Calculated properties

rhombohedral Sc3O [R-3c] | r²SCAN | electronic DOS in a window of about ±0.4 eV centered on the Fermi energy: 1.022 states/eV per atom
rhombohedral CaZrP2 [R-3m] | HSE | electronic DOS in a window of about ±0.4 eV centered on the Fermi energy: 0.090 states/eV per atom
monoclinic RuCo2Ni3Al6 [P2/m], In_Al (site 2 of 3), doped with 4.17% indium | r²SCAN | electronic DOS in a window of about ±0.4 eV centered on the Fermi energy: 0.350 states/eV per atom | DOS spin polarization near EF: 18.11 % | net spin magnetic moment per cell: 4.379 μ_B | maximum local spin moment: 0.698 μ_B
monoclinic Hf23WO6 [C2] | optPBE-vdW | electronic DOS in a window of about ±0.4 eV centered on the Fermi energy: 0.629 states/eV per atom
monoclinic Mo3Al8 [C2/m], Au_Mo (11-fold site), sublattice concentration 1/9 | r²SCAN+SOC | electronic DOS in a window of about ±0.4 eV centered on the Fermi energy: 0.251 states/eV per atom
RuAg2Zn5 [Fmmm], neutral Ru vacancy, 32-atom cell | r²SCAN-L | electronic DOS in a window of about ±0.4 eV centered on the Fermi energy: 0.345 states/eV per atom
A15 Nb3Ga | HSE | electronic DOS in a window of about ±0.4 eV centered on the Fermi energy: 0.931 states/eV per atom
tetragonal WRu3Si2 [P4/mmm], Ge_Si, doped with 5.56% germanium | HSE (remark: doubtful) | electronic DOS in a window of about ±0.4 eV centered on the Fermi energy: 0.273 states/eV per atom